DFT results

amorphous 1:3:6 indium-gallium-zinc oxide, O atom (bonded to 2 Ga and 1 Zn; to 2 Ga and 2 Zn without the defect; 2.68 Å from the defect) at an O vacancy (charge +2; the missing O was bonded to 1 In, 1 Ga and 1 Zn; nearest metals Ga at 2.3 Å, Zn at 2.4 Å, In at 2.5 Å, Ga at 2.7 Å and Zn at 3.2 Å) by LAK on r²SCAN geometries (remark: such values missed their lab check; a learned potential made the glass) → quadrupole coupling C_Q of ¹⁷O 4.94 MHz
amorphous 1:3:2 indium-gallium-zinc oxide, O atom (bonded to 1 In and 2 Ga; 1.85 Å from the defect) at interstitial H (charge -1; as a hydroxyl; nearest metals Zn at 2.3 Å, Ga at 2.4 Å, Ga at 2.4 Å, In at 2.8 Å and In at 3.2 Å) by HSE06 on r²SCAN geometries (remark: such values missed their lab check; a learned potential made the glass; metals trap two of the electrons, and in HSE06 such forms are almost never as stable as charge +1; includes a lasting rearrangement of the glass) → quadrupole coupling C_Q of ¹⁷O 4.50 MHz
In-Zn-O in the amorphous phase (In:Zn at. ratio 1:1), O atom (bonded to 1 In and 3 Zn; 2.74 Å from the defect) at interstitial H (charge -1; as H on metal; nearest metals Zn at 1.8 Å, In at 1.9 Å, Zn at 2.0 Å, Zn at 3.0 Å and In at 3.1 Å) by LAK on r²SCAN geometries (remark: such values missed their lab check; a learned potential made the glass; it may ionize in a larger cell; usually not the lowest form at this charge; the sign means little, as η is near 1) → quadrupole coupling C_Q of ¹⁷O 2.29 MHz
amorphous In-Ga-Zn oxide (In:Ga:Zn = 1:2:1), O atom (bonded to 1 In, 2 Ga and 1 Zn at 1.83 to 2.30 Å), defect-free, quenched sample 1 by r²SCAN with semicore states (remark: such values missed their lab check; a learned potential made the glass) → quadrupole coupling C_Q of ¹⁷O 2.28 MHz